First-principles data

1. Cs2Li2PuS4 (C2/m): r²SCAN+rVV10 average Bader volume per Cs atom 36.0 Å^3, average Bader volume per Li atom 3.5 Å^3, average Bader volume per Pu atom 19.0 Å^3, average Bader volume per S atom 33.3 Å^3